First-principles data

Crystal; Space group; Case; Method; Remark; Result
YNi47Cu16; I4/mmm, no. 139; -; r²SCAN; -; "shear modulus 80 GPa; tensile modulus 211 GPa"
TbMo2Al4; I4/mmm, no. 139; -; r²SCAN; 4f levels left out; calculated band gap Eg 0.0 eV
DyAg7Al5; Imm2, no. 44; -; r²SCAN; -; "shear modulus 43 GPa; tensile modulus 113 GPa"
Lu2Ni2Al; Immm, no. 71; -; PBEsol; -; V/N 17 Å³ per atom
AsS2; C2, no. 5; -; r2SCAN+rVV10; -; bulk modulus K 21 GPa
Zr4BN2; Cmcm, no. 63; -; r2SCAN+rVV10; -; magnetic moment per atom 0.0 Bohr magnetons per atom
Lu5Si3; P63/mcm; -; r²SCAN; -; bulk modulus K 85 GPa
LiNi3Ga4; Im-3m; (110) surface, no spin; r²SCAN; -; γ_surf 0.9 J m-2
Ni2SnSe3; P-3m1, no. 164; -; r2SCAN+rVV10; the magnetic order is undecided; magnetic moment per atom 0.0 Bohr magnetons per atom
ZnInAsTe; Pca21, no. 29; -; HSE06; -; "calculated smallest direct gap 1.22 eV; calculated energy gap including spin-orbit interaction 1.01 eV"
Ca26Pb(O2)27; I4/mmm, no. 139; -; r²SCAN; -; magnetic moment per atom 0.0 Bohr magnetons per atom
Pr2Al3Si; Pmm2, no. 25; -; r²SCAN; -; "shear modulus 58 GPa; tensile modulus 138 GPa"